Simulation summary

NiCuGa6 [Cmmm] by r2SCAN => average QTAIM charge of Ni -0.48 e, average QTAIM charge of Cu -0.30 e, average QTAIM charge of Ga 0.13 e
C12H14AgN3O3S [Pc] by r2SCAN+rVV10 => average QTAIM charge of Ag 0.64 e, average QTAIM charge of C 0.19 e, average QTAIM charge of O -1.41 e, average QTAIM charge of N -1.28 e, average QTAIM charge of H 0.13 e, average QTAIM charge of S 3.39 e
Zn5Bi [P6/mmm] by r2SCAN => average QTAIM charge of Zn -0.03 e, average QTAIM charge of Bi 0.13 e
Zr5ZnIn3 [P6_3/mcm] by r2SCAN => average QTAIM charge of Zr 1.07 e, average QTAIM charge of Zn -1.04 e, average QTAIM charge of In -1.45 e
NaRa3PdO6 [R-3c] by r2SCAN => average QTAIM charge of Na 0.86 e, average QTAIM charge of Ra 1.59 e, average QTAIM charge of Pd 1.48 e, average QTAIM charge of O -1.19 e
RbK2InCl4 [P2/m] by r2SCAN+rVV10 => average QTAIM charge of Rb 0.85 e, average QTAIM charge of K 0.85 e, average QTAIM charge of In 0.77 e, average QTAIM charge of Cl -0.83 e
K2HgSn [Cmcm] by r2SCAN => average QTAIM charge of K 0.74 e, average QTAIM charge of Hg -0.60 e, average QTAIM charge of Sn -0.88 e
Sr2RhSbO6 [P21/c] by r2SCAN => average QTAIM charge of Sr 1.63 e, average QTAIM charge of Rh 1.41 e, average QTAIM charge of Sb 3.03 e, average QTAIM charge of O -1.28 e
Zr2FeIr3Si4 [P-4m2] by r2SCAN => average QTAIM charge of Zr 1.77 e, average QTAIM charge of Fe -0.04 e, average QTAIM charge of Ir -2.69 e, average QTAIM charge of Si 1.14 e
PtAg6Au12 [R-3] by r2SCAN => average QTAIM charge of Pt -0.29 e, average QTAIM charge of Ag 0.22 e, average QTAIM charge of Au -0.09 e
D022 TaNi3 [I4/mmm] by r2SCAN => average QTAIM charge of Ta 1.33 e, average QTAIM charge of Ni -0.44 e
SrPdNpSe3 [P2_1/m] by r2SCAN+rVV10 => average QTAIM charge of Sr 1.51 e, average QTAIM charge of Pd -0.12 e, average QTAIM charge of Np 1.80 e, average QTAIM charge of Se -1.06 e
HgGa2TeSe3 [P1] by r2SCAN+rVV10 => average QTAIM charge of Hg 0.34 e, average QTAIM charge of Ga 0.97 e, average QTAIM charge of Te -0.32 e, average QTAIM charge of Se -0.65 e
LiSr3MoO6 [C2/c] by r2SCAN+U => average QTAIM charge of Li 0.91 e, average QTAIM charge of Sr 1.59 e, average QTAIM charge of Mo 2.58 e, average QTAIM charge of O -1.38 e
MoRhPt [I4mm] by r2SCAN => average QTAIM charge of Mo 0.88 e, average QTAIM charge of Rh -0.32 e, average QTAIM charge of Pt -0.55 e
ZrNb2B6 [P6/mmm] by r2SCAN => average QTAIM charge of Zr 1.65 e, average QTAIM charge of Nb 1.39 e, average QTAIM charge of B -0.74 e